First-principles data

InGaZnO4 (#10), fluorine incorporated on the oxygen sublattice complexed with nitrogen incorporated on the oxygen sublattice, Ga and Zn ordered in rows, charge +1, spin 1/2, on the O site with 2 Ga and 2 Zn at a mean 2.03 Å and the O site with 3 In and 1 Zn at a mean 2.12 Å, about Cs symmetry, nucleus: In with 5 O at 2.10 to 2.20 Å and 1 F at 2.30 Å, 3.3 Å from the atom with the most spin | HSE (remark: the isotropic part lacks core polarization) | indium-115 isotropic HFC constant -26.9 MHz | b(¹¹⁵In) (A∥ = a + 2b) 0.37 MHz
bixbyite In2O3, germanium incorporated on the indium sublattice complexed with fluorine at an interstitial site, charge +1, spin 1/2, on the In site with 6 O at a mean 2.18 Å, about C1 symmetry, nucleus: In with 6 O at 2.12 to 2.28 Å, 3.55 Å from the atom with the most spin | r2SCAN on HSE06 geometries (remark: a lower, rearranged state exists; the isotropic part lacks core polarization) | indium-115 isotropic HFC constant -17.5 MHz | b(¹¹⁵In) (A∥ = a + 2b) -0.76 MHz